Simulation summary

LAK on r2SCAN geometries gives an O atom (bonded to 2 In and 1 Ga; 4.00 Å from the defect) at an O vacancy (charge 0; the missing O was bonded to 1 In and 2 Ga; nearest metals Ga at 1.5 Å, In at 1.9 Å, Ga at 2.7 Å, Zn at 3.2 Å and Zn at 3.3 Å) in low-density amorphous InGaZnO4 (4.75 g/cm³) (remark: such values missed their lab check; a learned potential made the glass) a ¹⁷O quadrupole coupling constant (C_Q) of 4.04 MHz.